Computed values

| Crystal | Space group | Method | Bulk modulus [GPa] |
|---|---|---|---|
| monoclinic C2Li2O4 | P2_1/c | r2SCAN+rVV10 | 57 |